First-principles data

Crystal & Space group & Case & Method & Remark & Result & expt. \\
\hline
rhombohedral Cs2FCl & R-3m & neutral Cs vacancy defect (VCs), 28-atom supercell, -1.2% in-plane biaxial strain, (0001)-oriented in the ordered crystal's frame, pure-element reservoirs & DFT (PBEsol) & - & E_form 4.97 eV & - \\
rhombohedral AgBiAsCl & R3m & nanosheet, layer count 2 & PBE+D3(BJ) & doubtful & vacuum work function 3.74 eV & - \\
orthorhombic PbSiGe2 & Pmn2_1 & - & DFT (PBE) & - & DOS within ~0.2 eV of EF 0.119 states/eV per atom & - \\
(100) monoclinic Zr4PtZn surface & C2/m & thickness t = 5.4 Å & DFT (PBEsol) & - & DOS within ~0.2 eV of EF 1.454 states/eV per atom & - \\
HfTiSe2Te2 & Pm & - & DFT (LDA) & doubtful: it includes the strain energy of another functional's geometry & formation energy -0.97 eV per atom & - \\
tetragonal CoPd2Ni2 & I4mm & - & DFT (PBE) & - & DOS within ~0.2 eV of EF 1.337 states/eV per atom; spin polarization around the Fermi energy -74.32 %; largest on-site spin moment 1.863 μ_B & - \\
CdI2 & - & S dopant on an I site (SI) in a sheet, with 4.17% sulfur and +1% equibiaxial strain in the sheet plane & DFT (PBEsol) & - & M_tot per cell 1 μ_B; largest on-site spin moment 0.347 μ_B & - \\
monoclinic HfTiH2 & Pm & - & DFT (PBE) & - & mean nearest-neighbour (NN) distance of hafnium for a coordination number of 4 1.993 Å & - \\
MgO & Fm-3m & (110) surface, 17.9 Å film & DFT (LDA) & - & calculated minimum direct energy gap 2.242 eV & bulk MgO (Fm-3m): band gap = 7.7 eV (direct, optical) \\
monoclinic Bi3SbTe6 & Cm & nanosheet, layer count 3 & DFT (LDA) & - & average electron effective mass 0.08 m_e & - \\
(110) orthorhombic CoNiCu2 surface & Pmmm & thickness t = 8.1 Å & DFT (r2SCAN) & - & DOS within ~0.2 eV of EF 0.711 states/eV per atom; spin polarization around the Fermi energy -54.16 %; largest on-site spin moment 1.959 μ_B & - \\
monoclinic Mg2Zn2STe3 & Cm & - & DFT (PBEsol) & - & harmonic average of the effective mass of holes over crystal directions 0.292 m_e; modulus of rigidity (Hill average) 17.71 GPa; Young's modulus (Voigt–Reuss–Hill average) 47.16 GPa & - \\
(11-20) trigonal GaAl2SbAs2 surface & P3m1 & thickness t = 8.4 Å & DFT (PBE) & - & CBM depth below vacuum 4.07 eV & - \\
CuO & P42/mmc & (101) surface, 7.6 Å film & rev-vdW-DF2 & - & vacuum work function 5.68 eV & CuO (tenorite, C2/c): work function = 5.3 eV \\
CoPtSi2 & - & (010) film, about 12 Å thick (on the ordered crystal's own axes) & DFT (PBEsol) & - & vacuum work function 4.80 eV & - \\
(100) tetragonal TiNbO4 surface & I-4m2 & thickness t = 3.9 Å & revPBE & - & total magnetic moment per atom 0.00 μ_B/atom & - \\
GeSe & - & nanosheet & DFT (PBEsol) & - & E_vac − E_VBM 4.70 eV & - \\
tetragonal InMn2AlGe2 & P4mm & - & DFT (LDA) & - & DOS within ~0.4 eV of EF 0.644 states/eV per atom; spin polarization around the Fermi energy -25.28 %; largest on-site spin moment 1.900 μ_B & - \\
tetragonal KAlF4 & P4/mbm & - & GW (G0W0 from PBE) & - & calculated bandgap energy 11.47 eV & - \\
trigonal Ge3C & P3m1 & - & DFT (PBEsol) & - & DOS within ~0.4 eV of EF 0.209 states/eV per atom & - \\
(100) tetragonal ZrGeTe surface & P4/nmm & thickness t = 11.6 Å & LAK & doubtful: it includes the strain energy of another functional's geometry & surface formation energy 1.02 J/m² & - \\
(0001) hcp Ni surface & P6_3/mmc & thickness t = 4.1 Å & DFT (PBEsol) & - & DOS within ~0.2 eV of EF 1.985 states/eV per atom; spin polarization around the Fermi energy -81.15 %; largest on-site spin moment 0.707 μ_B & - \\
ZrSn2S6 & C2/m & sheet, 2 layers & GLLB-SC & - & average electron effective mass 0.99 m_e & - \\
(010) monoclinic Ge2Sb2Te5 surface & Cm & thickness t = 12.0 Å & DFT (PBEsol) & - & E_vac − E_VBM 4.54 eV & - \\
Hf5VC2N4 & Cm & Zr substituting for Hf (site 3 of 5), 1 in 15 & DFT (PBEsol) & doubtful & energy of substitution -0.05 eV & - \\
orthorhombic SnGeSSe & Pmc2_1 & nanosheet, layer count 2 & DFT (LDA) & - & calculated bandgap energy 0.75 eV & - \\
rhombohedral InGaZnO4 & R3m & Sn dopant on a Ga site (SnGa), 1 of 4 replaced & DFT (PBE) & - & energy of substitution 1.76 eV & - \\
(10-10) rhombohedral AlCu surface & R-3m & thickness t = 4.0 Å & revPBE & - & calculated bandgap energy 0.00 eV & bulk AlCu (C2/m): band gap = 0 eV (metallic, no gap) \\
(11-20) rhombohedral Ru2RhCo2 surface & R3m & thickness t = 5.2 Å & DFT (PBEsol) & - & calculated bandgap energy 0.00 eV & - \\
trigonal TlGaPAs & P3m1 & - & DFT (PBEsol) & - & unit cell dimension a 4.094 Å; c 6.835 Å; density 6.360 g/cm^3; mean NN distance 2.489 Å; shortest interatomic contact 2.454 Å & - \\
(111) antifluorite Na2S surface & - & thickness t = 15.1 Å & LAK & - & E_vac − E_VBM 4.31 eV & - \\
monoclinic Mg3SeTe2 & C2/m & Cl dopant on a Se site (ClSe), 12.5% Cl substitution & mBJ & - & calculated largest gap near EF 1.251 eV; calculated energy of the lowest unoccupied state relative to the highest occupied state 0.000 eV & - \\